At the r²SCAN+rVV10 level, a Mo atom (in C8H18MoN2; bonded to 2 N, and to O of the surface) of the adsorbed product of the step O-Mo(NtBu)2(NMe2)* + H → O-Mo(NtBu)2* + HNMe2 (earlier: Mo(NtBu)2(NMe2)2 binds at O-H and loses NMe2 as HNMe2) on (101) face of alpha-cristobalite SiO2 carrying 4.9 hydroxyls per square nanometre as single silanols (adsorption density 0.61 nm⁻²) (remark: the product may have lower forms) shows a smallest bond length d(Mo–N) of 1.73 angstrom, a longest Mo–N bond length of 1.78 angstrom, an adsorbate–substrate bond distance d(Mo–O) of 1.95 angstrom and a height relative to the topmost heavy atom of the surface before adsorption of 1.3 angstrom.